Computed values

Formula & Symmetry & Case & Method & Remark & Result \\
\hline
clean Ru(0001) surface & - & Ru atom (in O3Ru; bonded to 3 O, and to 2 Ru of the surface) of the adsorbed product of the step RuO4 → RuO3* + O*, coverage 0.99 × 10¹⁴ cm⁻² & r2SCAN+rVV10 & the product may have lower forms & shortest bond length Ru-O 1.67 Å; longest bond length Ru-O 1.96 Å; shortest bond length Ru-Ru (to the surface) 2.54 Å; longest bond length Ru-Ru (to the surface) 2.64 Å; height above the adsorbate-free surface's top heavy atom 2.1 Å \\
amorphous In-Ga-Zn oxide (In:Ga:Zn = 3:1:1) & - & H atom (neighbours In at 1.74 Å (which has 5 O), In at 2.14 Å (4 O); nearest O at 2.62 and 2.71 Å) at interstitial H (charge -1; as H on metal; nearest metals In at 1.7 Å, In at 2.1 Å, In at 3.1 Å, In at 3.5 Å and Ga at 4.0 Å) & HSE06 on r2SCAN geometries & such values missed their lab check, which had only other elements; a learned potential made the glass; usually not the lowest form at this charge; includes a lasting rearrangement of the glass & quadrupole coupling C_Q of ²H 0.070 MHz; field-gradient asymmetry η 0.20 \\
gas-phase reaction W(NEt2)6 → WH(NEt2)5 + EtN=CHMe & - & - & PBE0-D3(BJ) & - & magnitude of the transition state's imaginary frequency 107 cm-1; C-H distance in the transition state (breaking bond) 1.242 Å; W-N distance in the transition state (breaking bond) 2.997 Å; W-H distance in the transition state (forming bond) 1.931 Å \\
fragmentation of surface-bound Ti(cyclo[CCHCHCHCH]) into Ti and cyclo[CCHCHCHCH] adsorbates on aluminum-terminated Al$_3$Ti(110) & - & - & rev-vdW-DF2 & this method puts whole depositions too far uphill & reaction energy (each species adsorbed separately) 1.87 eV \\
L21 InNi$_2$Sc & - & - & TASK & not checked against measurements & Fermi surface area summed over both spins 33.2 Å⁻²; mean Fermi velocity 5.77 ×10⁵ m/s; density of states at the Fermi level 0.546 states/(eV atom) \\
gaseous Si(iPr)4⁺ & - & doublet, cation of: tetraisopropylsilane & ωB97X-D3(BJ) & - & shortest Si-C distance (center to ligand) 1.866 Å; longest Si-C distance (center to ligand) 2.217 Å; smallest C-Si-C angle 100 degrees; largest C-Si-C angle 119 degrees \\
second transition state in the aqueous cleavage of the Mo-O bond of MoO2(OH)-OMoO2OH (a cluster model of MoO3) by H2O2 (keeping its O-O bond) & - & 3 further explicit waters, etchant at 1 mol/L, a path on which the metal first binds the new group; at this point: H transfer & B3LYP-D4/C-PCM & - & Mo-O distance (bond to the leaving group) 2.001 Å; magnitude of the imaginary frequency 426 cm-1 \\
gaseous SiEt(NMe2)3 & - & name: tris(dimethylamino)(ethyl)silane & binary-encounter-Bethe (BEB) theory on Hartree-Fock orbitals with an ωB97M-V threshold & not checked against measurements & total electron-impact ionization cross section at 8 eV 0.0705 Å²; total electron-impact ionization cross section at 10 eV 0.583 Å²; total electron-impact ionization cross section at 12 eV 1.50 Å²; total electron-impact ionization cross section at 15 eV 3.79 Å²; total electron-impact ionization cross section at 20 eV 10.4 Å²; total electron-impact ionization cross section at 30 eV 20.6 Å² \\
amorphous InGaZnO4 of low density (5.53 g/cm³) & - & Zn atom (with a share of the trapped electrons; neighbours O at 1.98, 2.20 and 2.23 Å; nearest metal Ga at 2.42 Å; 1.77 Å from the defect) at an O vacancy (charge 0; the missing O was bonded to 1 Ga and 2 Zn; nearest metals Ga at 1.4 Å, Zn at 1.8 Å, Ga at 2.9 Å, Zn at 3.1 Å and Ga at 3.8 Å) & r2SCAN ΔSCF & not checked against measurements; a learned potential made the glass & core-level Zn 2p binding-energy shift (relative to its element's mean in the defect-free film) 0.13 eV \\
surface reaction SiH$_4$(ads) → SiH$_3$(ads) + H(ads) on CoSi(100) (Co/Si termination, Co precoverage 20.5 nm⁻²) & - & lateral cell area: 1.17 nm² & harmonic transition-state theory on optB88-vdW//rev-vdW-DF2 & the same calculation in rev-vdW-DF2 missed its lab check on clean surfaces' barriers; it may split as it lands; the barrier may be too low, as DFT didn't follow the whole path & log10 of the forward rate constant in s⁻¹ (200 °C) 12.6; log10 of the forward rate constant in s⁻¹ (300 °C) 12.6; log10 of the forward rate constant in s⁻¹ (400 °C) 12.6 \\
N + O system (two neutral atoms in free space) & - & ΔE = E$_{pair}$ − ΣE_atom, lowest electronic state identified & scalar-relativistic MP2 & not checked against measurements & interaction energy (0.25 Å apart) 865.8 eV; interaction energy (0.3 Å apart) 600.3 eV; interaction energy (0.35 Å apart) 428.9 eV; interaction energy (0.4 Å apart) 303.8 eV; interaction energy (0.45 Å apart) 212.9 eV; interaction energy (0.5 Å apart) 147.6 eV \\
gas-phase reaction Cu(acac)(CO) → Cu(acac) + CO & - & acac: acetylacetonato & a collision-limit estimate on PBE0-D3(BJ) & not checked against measurements & log10 of an upper bound on the high-pressure rate constant in s⁻¹ (200 °C) 0.0; log10 of an upper bound on the high-pressure rate constant in s⁻¹ (300 °C) 3.1; log10 of an upper bound on the high-pressure rate constant in s⁻¹ (400 °C) 5.2 \\
gas-phase abstraction Rh(Me-amd)(CO)2 + OH → Rh(CH3NC(CH3)NCH2)(CO)2 + H2O & - & Me-amd: N,N'-dimethylacetamidinate & ωB97X-D3(BJ) & - & reaction entropy at 298 K and 1 bar -7.0 J/(mol K); zero-point contribution to the reaction enthalpy 1.0 kJ/mol \\
a-InZnO (In:Zn = 1:3) & - & O atom (bonded to 1 In and 3 Zn; 3.22 Å from the defect) at an O vacancy (charge 0; the missing O was bonded to 3 In and 1 Zn; nearest metals In at 2.0 Å, In at 2.0 Å, In at 2.7 Å, Zn at 2.7 Å and Zn at 2.9 Å) & r2SCAN meta-GGA & not checked against measurements; a learned potential made the glass; it may ionize in a larger cell; with the core hole its sign may differ & initial-state O 1s binding-energy shift (relative to its element's mean in the defect-free film) 0.00 eV; initial-state O 1s binding-energy shift (relative to the same atom without the defect) 0.03 eV \\
gas-phase reaction SiF4 + H2O → SiF3(OH) + HF & - & - & ωB97M(2)//PBE0-D3(BJ) & not checked against measurements; the barrier from the reactants' complex may be much higher & activation enthalpy at 298 K (one step, from separated reactants) 100.6 kJ/mol \\
SiClN(CH$_3$)$_2$* → SiN(CH$_3$)$_2$* + Cl* on the Si-terminated tetragonal WSi$_2$(112) surface & - & - & harmonic transition-state theory on r2SCAN+rVV10//rev-vdW-DF2 & the same calculation in rev-vdW-DF2 missed its lab check on barriers & log10 of the forward rate constant in s⁻¹ (200 °C) 7.4; log10 of the forward rate constant in s⁻¹ (300 °C) 8.3; log10 of the forward rate constant in s⁻¹ (400 °C) 9.0; log10 of the backward rate constant in s⁻¹ (300 °C, per site at unit coverages) 6.7 \\
transition state for WCl$_5$ + Si(OH)(NH$_2$)$_3$ → W(OSi(NH$_2$)$_3$)Cl$_4$ + HCl in the gas phase & - & doublet path; second reactant: a molecular model of a silanol on nitride; surface modeled: silicon nitride & ωB97X-D3(BJ) & - & W-Cl distance (breaking bond) 2.62 Å; W-Cl Mayer bond order (breaking bond) 0.49; H-O distance (breaking bond) 1.29 Å; H-O Mayer bond order (breaking bond) 0.30; W-O distance (forming bond) 1.93 Å; W-O Mayer bond order (forming bond) 0.87 \\
α-cristobalite SiO2(101) with 4.9 single silanols per nm² & - & C atom (in C6H18N3Zr; bonded to 3 H and N; one of 6 alike) of the adsorbed product of the step O-H* + Zr(NMe2)4 → O-Zr(NMe2)3* + HNMe2, coverage 0.61 per nm² & PBEsol ΔSCF on r2SCAN+rVV10 geometries & not checked against measurements; the product may have lower forms & core-level C 1s binding-energy shift (relative to C bonded to 3 H and N in gaseous Zr(NMe2)4) -0.34 eV \\
hexagonal lanthanum(III) oxide & - & O vacancy, 6-coordinate O site, mean O–La bond length 2.73 Å, spin-only moments 0 μB (charge 0) and 1 μB (charge -1) & HSE06 hybrid DFT & one charge is never the lowest (negative U); the host also self-traps holes; such energies were too low in their lab check & vertical emission energy if radiative (hole capture at charge -1) 4.06 eV \\
SiCl2F adsorbed on Ni/Si-terminated NiSi(111) & - & - & optB88-vdW//rev-vdW-DF2 & the same calculation in rev-vdW-DF2 missed its lab check & formation energy (against HF(g), SiH4(g), HCl(g) and H2(g)) -4.07 eV \\
a-InGaZnO (In:Ga:Zn = 1:3:2) & - & O atom (neighbours Ga at 1.80 Å (which has 4 O), Ga at 1.83 Å (4 O), Ga at 2.34 Å (5 O); 2.99 Å from the defect) at an O vacancy (charge +2; the missing O was bonded to 1 Ga and 2 Zn; nearest metals Zn at 2.4 Å, Zn at 2.6 Å, Ga at 2.8 Å, Ga at 3.4 Å and Ga at 3.4 Å) & r2SCAN meta-GGA & such values missed their lab check; a learned potential made the glass; the sign means little, as η is near 1 & quadrupole coupling C_Q of ¹⁷O -5.51 MHz; field-gradient asymmetry η 0.96 \\
(110) surface of molybdenum with a 2×1 superstructure of oxygen in threefold hollows at half-monolayer coverage & - & surface Mo atom (bonded to O and 10 Mo, and to Cl of the adsorbate; 1.1 Å below the adsorbate-free surface's top heavy atom; one of 2 alike) beside reacted BCl3 (split into BCl2 (on Mo and O) and Cl (on Mo)), coverage 0.89 × 10¹⁴ cm⁻² & r2SCAN+rVV10 & other products may be lower & bond length Mo-O 2.08 Å; shortest bond length Mo-Mo 2.56 Å; longest bond length Mo-Mo 3.24 Å; bond length Mo-Cl (to the adsorbate) 2.66 Å \\
diamond cubic elemental silicon & Fd-3m, no. 227 & Re at a substitutional site, lowest-energy configuration for each charge state & r2SCAN meta-GGA & - & isotropic principal value of the elastic dipole (positive if it expands the crystal) (charge +1, Fermi level at the valence band top) 2.0 eV \\
amorphous Si$_3$N$_4$ film surface with NH$_2$ and NH site densities of 4.3 and 4.3 nm⁻², respectively & - & reaction Mo(CO)6 → Mo(CO)5* + CO at a full inhibitor layer of 2,2,6,6-tetramethyl-3,5-heptanedione (enol) (bound by Hthd + NH2* → C11H19O2* + NH3; 1.7 per nm²), in-plane cell area 1.16 nm², pressure of the gas 10 Pa & transition-state theory on rev-vdW-DF2//r2SCAN+rVV10 & not checked against measurements; from a constrained structure, not a true saddle; its edge-sharing tetrahedra may be unusually reactive; one patch of a glass that a learned potential made; the slab has a lower form; with estimated vibrations & log10 of the rate constant of the reaction from the adsorbed state in s⁻¹ (250 °C) -42.7 \\